1. GaAs (F-43m) with Te on 1.56% of the As sites (3.4×10²⁰ cm⁻³), periodic array of neutral dopants, at the undoped r2SCAN lattice, no spin-orbit coupling: LAK on r2SCAN geometries (remark: not checked against measurements; the sampled k-points may miss some valleys) electron Fermi energy referenced to the conduction band edge 0.468 eV
2. SiMe3Cl adsorbed on amorphous Al2O3 with 7.2 OH per nm², coverage 0.90 per nm², reacted: split into SiC3H9 (on O) and Cl (unbound), 1 Si-Cl bond opened: rev-vdW-DF2//r2SCAN+rVV10 (remark: not checked against measurements; one small patch, and a learned potential made the glass; the surface is metastable, as it has a lower form; other products may be lower) reactive adsorption energy E_ads vs. gas-phase adsorbate (more negative = stronger binding) -1.33 eV
3. amorphous InGaZnO4 (cooled at 270 K/ps), Zn atom (bonded to 4 O; 3.59 Å from the defect) at interstitial H (charge +1; as a hydroxyl; nearest metals Zn at 2.3 Å, In at 2.6 Å, Ga at 2.6 Å, Zn at 2.7 Å and In at 3.0 Å): r²SCAN (remark: not checked against measurements; a learned potential made the glass; without the cell's charged background, about 0.2 eV higher per unit of positive charge; with the core hole its sign may differ) initial-state Zn 1s binding energy relative to the average for zinc in the defect-free film -0.54 eV, Zn 1s binding energy shift without final-state effects, relative to the same atom in the absence of the defect -0.32 eV
4. clean Si(001)-2×1, band of the Si-H stretch of SiH bonded to three Si (one mode per cell) at the reacting site after the step Ge2H6(g) → Ge2H5* + H* (at neighbouring atoms of two dimers in one row (bare Si and bare Si)), 2.4 nm² cell: rev-vdW-DF2 (remark: the product may have lower forms) ω_harm 2056 cm^-1
5. HCO* → CO* + H* on the Si-terminated tetragonal WSi2(112) surface: RPBE//rev-vdW-DF2 forward barrier Ea,fwd, referenced to the adsorbed reactant 0.88 eV
6. amorphous silicon oxycarbide with 9% C and no H (modelled as Si42C10O64), one HF molecule, at one cell's bottleneck, in a ring of 9 Si and 9 O atoms, centred 2.42 Å from the nearest atom of the undisturbed glass, closest contact H to O 1.57 Å, at the transition state: r2SCAN+rVV10 (remark: the glass is a bond-switching model; for the intact gas, which may also react with the glass) highest harmonic eigenfrequency of the guest with the glass immobilised 3570 cm^-1, 2nd highest harmonic normal-mode frequency of the gas species with the glass network fixed 750 cm^-1, 3rd highest harmonic eigenfrequency of the guest with the glass immobilised 600 cm^-1, 4th highest harmonic normal-mode frequency of the gas species with the glass network fixed 260 cm^-1, 5th highest harmonic normal-mode frequency of the gas species with the glass network fixed 110 cm^-1
7. OH-terminated α-cristobalite SiO2(101) bearing 4.9 single Si–OH groups per square nanometer, Cl atom (in Cl2MoO; bonded to Mo; accepting an H bond from O) of the adsorbed product of the step O-MoOCl3* + H → O-MoOCl2* + HCl (earlier: MoOCl4 binds at O-H and loses Cl as HCl), θ = 0.61 nm⁻²: r2SCAN ΔSCF on r2SCAN+rVV10 geometries (remark: not checked against measurements; the product may have lower forms) chemical shift ΔEb of the chlorine 2p3/2 binding energy relative to chlorine bonded to molybdenum in MoOCl4 vapour -1.11 eV, Cl 2p3/2 XPS shift due to initial-state effects, relative to Mo-bound Cl in MoOCl4 vapor -0.79 eV, Cl 2p3/2 core-level shift minus its initial-state part, relative to Cl bonded to Mo in gas-phase MoOCl4 -0.32 eV
8. Hf(N(CH3)2)4 → Hf(N(CH3)2)3 + N(CH3)2 (all species adsorbed, HfN(100), Hf/N termination): RPBE//rev-vdW-DF2 (remark: the program warned about an electronic state) forward barrier Ea,fwd, referenced to the adsorbed reactant 0.60 eV, ETS − E(gas-phase reactant) 0.48 eV
9. CHCCC(ads) → CHC(ads) + C2(ads) on Mo(321): optB88-vdW//rev-vdW-DF2 (remark: not checked against measurements) reaction energy at infinite separation of the adsorbed species -0.83 eV
10. Co at the (11-23)[1-100] symmetric tilt grain boundary in hcp Ru, substituting for Ru, 3.63 solute atoms per nm²: PBEsol + Landauer transport (remark: the same calculation in r2SCAN missed its lab check on pure metals' clean boundaries; the solute changed the boundary's structure; what a magnetic solute adds depends strongly on the functional; the functionals differ on the solute's moment; may not be converged) ΔRA relative to the clean boundary -0.018 fΩ m², specific resistance (resistance × area) 0.630 fΩ m², mean probability of electron backscattering at the interface 52.2 %, Landauer conductance per unit cross-sectional area 0.8282 ×10¹⁵ S/m²
11. clean (111) surface of copper, reaction Ru(EtCp)2 → C14H17Ru* + H* (by C-H scission; Ru(EtCp)2 = bis(ethylcyclopentadienyl)ruthenium) at a full inhibitor layer of 1,3-dimethylimidazol-2-ylidene (bound by IMe → C5H7N2* + ½ H2; 3.4 per nm²), 1.48 nm² supercell: optB88-vdW//r2SCAN+rVV10 (remark: not checked against measurements; an unconfirmed saddle; the inhibitors move aside, over an unknown barrier) transition-state energy referenced to the reactants at infinite separation 1.86 eV, ΔE‡ (from the adsorbed state) 2.72 eV, TS energy on the inhibited surface relative to that on the uninhibited surface, each at its best site 1.68 eV
12. monoclinic HfO2 in #14, point defect Be(Hf): DD-RSH-CAM (remark: this charge state isn't settled) Be–O nearest-neighbour bond length for charge +2 1.65 Å, displacement of Be from the lattice site in charge state +2 0.84 Å, Be–O nearest-neighbour bond length for charge +1 1.57 Å, displacement of Be from the lattice site in charge state +1 1.03 Å, Be–O nearest-neighbour bond length for charge -2 1.54 Å, displacement of Be from the lattice site in charge state -2 1.04 Å